Computed values

compound, system, theory, remark, "O 1s binding energy shift in the initial-state approximation, relative to the O mean in the pristine film [eV]", change in the atom's initial-state O 1s binding energy on introducing the defect [eV]
amorphous InGaZnO4 of low density (5.24 g/cm³), "O atom (bonded to 1 In and 2 Ga; 2.55 Å from the defect) at an O vacancy holding one H (charge -1; as H on metal; the missing O was bonded to 1 In, 1 Ga and 1 Zn; nearest metals Zn at 1.5 Å, Ga at 1.9 Å, In at 2.2 Å, Zn at 2.7 Å and In at 3.1 Å)", r2SCAN, "not checked against measurements; a learned potential made the glass; metals trap two of the electrons, and in HSE06 such forms are almost never as stable as charge +1; without the cell's charged background, about 0.2 eV higher per unit of positive charge; with the core hole its sign may differ", -0.21, -0.37